DFT results

Calculations on a Sn-on-Al substitution (Sn_{Al}) in gamma-lithium aluminum oxide (1 in 8) with WC yield a net spin moment of the cell of 0.926 μB and a largest spin moment on one atom of 0.258 μB.

Calculations on a Zn-on-Au substitution (Zn_{Au}) in CaAu2Cd (Fm-3m) (1 in 16) with GGA-PBEsol yield a substitution energy of 0.66 eV.

With GGA-PBE, we obtain for a Si-on-Al substitution (Si_{Al}) (next to 3 Ag, 6 Al, 1 Ni and 1 Pt) in PtNiAg2Al6 (Cm) (5.56% Si) a density of states within about 0.4 eV of the Fermi level of 0.233 states/eV per atom.

With PBE0, we obtain for Zn2SeS (P3m1) a calculated widest gap near the Fermi level of 3.312 eV and a calculated gap between filled and empty levels of 3.312 eV.

With GGA-PBEsol, we obtain for the (110) face of MoGeSi (I4mm) (9.2 Å film) a density of states within about 0.2 eV of the Fermi level of 0.550 states/eV per atom.

With GGA-PBEsol, we obtain for P substituting for S in a sheet of InS (25% P) a height between the outermost atoms of 5.016 Å, a mean distance from the doped site to its 3 nearest neighbours of 2.469 Å and a change in area per atom of 5.987 %.

With GGA-PBE, we obtain for the (010) face of TaVO4 (Cmmm) (6.7 Å film) a density of states within about 0.2 eV of the Fermi level of 0.503 states/eV per atom, a spin polarisation near the Fermi level of 100 % and a largest spin moment on one atom of 1.787 μB.

With MACE-MPA-0 (machine-learned potential), we obtain for Nb3CN2 (P-6m2) a bulk modulus of 336 GPa.

With PBE+D3(BJ), we obtain for an In-on-Sn substitution (In_{Sn}) in 4H-tin diselenide (under -3% of biaxial strain in the (0001) plane, 1 in 8) (remark: doubtful) a net spin moment of the cell of 0.195 μB and a largest spin moment on one atom of 0.020 μB.

With GGA-PBE, we obtain for the (110) face of β-GaAlO3 (11.6 Å film) (remark: doubtful: it includes the strain energy of another functional's geometry) a surface energy of 2.07 J/m2.

With LDA (VWN), we obtain for the (11-20) face of delta-AuSn (4.3 Å film) a density of states within about 0.4 eV of the Fermi level of 0.432 states/eV per atom.

Calculations on a Se-on-Cl substitution (Se_{Cl}) in potassium chloride (Immm) (under -1% of biaxial strain in the (110) plane, 1 in 16) with PBE0 yield a calculated widest gap near the Fermi level of 3.267 eV, a calculated gap between filled and empty levels of 2.482 eV, a net spin moment of the cell of 1 μB and a largest spin moment on one atom of 0.518 μB. In experiments on undoped KCl (rocksalt, Fm-3m), the band gap is 8.4 eV.

With GGA-PBE, we obtain for STO (R3m) a highest zone-centre vibration of the computed cell of 807.1 cm⁻¹.

Calculations on a substitutional Al atom (Al_{Si}) (site 2 of 4) in silicon clathrate VIII (1 in 46) with PET-OMat-S (machine-learned potential) yield a substitution energy of 0.70 eV.

With SevenNet-l3i5 (machine-learned potential), we obtain for CoV2Se4 (C2/m) a volume of 17.0 Å³/atom.

Calculations on a Hg-on-In substitution (Hg_{In}) in InGaAl2P4 (Pm) (1 in 4) with GGA-PBE yield a substitution energy of 1.54 eV.

Calculations on the (010) face of monoclinic zirconium dioxide (P21/c) (10.5 Å film) with LDA yield an ionization energy of 4.00 eV.

With GGA-PBE, we obtain for Ba4F4ICl3 (I4mm) (remark: doubtful) a hole mass (harmonic mean over directions) of 1.642 m_e.

Calculations on a neutral S vacancy (4-fold site) in a sheet of TiS3 (32-atom cell) with GGA-PBEsol (remark: doubtful: the moment doesn't fit the electron count, so bands are partly filled on this k-mesh) yield a net spin moment of the cell of 1.111 μB and a largest spin moment on one atom of 0.172 μB.

Calculations on K2S3 (Cmc21) with GGA-PBEsol yield a calculated band gap of 1.21 eV.

Calculations on a Sr-on-Y substitution (Sr_{Y}) in C14 Mg2Y (P63/mmc) (25% Sr) with GGA-PBEsol yield a density of states within about 0.4 eV of the Fermi level of 1.000 states/eV per atom.

With GGA-PBEsol, we obtain for As substituting for Sb (site 1 of 7) in Ga4Al3Sb7 (Cm) (1 in 21) a substitution energy of -0.50 eV.

Calculations on Cs7K5In2As6 (Pm) with HSE06@PBE yield a calculated band gap of 1.05 eV.

With GGA-PBEsol, we obtain for a neutral Ba vacancy in BaCa2PbO (P4/mmm) (30-atom cell) a calculated gap between filled and empty levels of 0.000 eV.